When an O atom (bonded to 2 In and 2 Zn at 1.97 to 2.18 Å) in underdense amorphous InGaZnO$_{4}$ of density 5.53 g/cm³ (defect-free quenched configuration #2) is calculated with LAK on r2SCAN geometries (remark: such values missed their lab check; a learned potential made the glass; the sign means little, as η is near 1), the ¹⁷O quadrupole coupling constant (C_Q) is 2.64 MHz.